Simulation summary

Formula, Space group, Case, Theory, Remark, Result
PbFe₂TiO₆, R3, -, DFT-PBEsol, -, formation enthalpy -1.77 eV per atom
Ga₄AlAs₄Sb, Imm2, -3.6% uniaxial strain parallel to [001], PBE0, -, computed bandgap 1.30 eV
Ba2TiNbO6, P4/mmm, -, MACE-MPA-0 (machine-learned potential), -, frequency of the lowest Γ-point optical mode (negative values denote imaginary frequencies) -98.32 cm⁻¹
Zn₃HgSeSTe₂, P3m1, -, Stillinger-Weber (force field), without LO-TO splitting, highest optical phonon frequency at Γ 411 cm⁻¹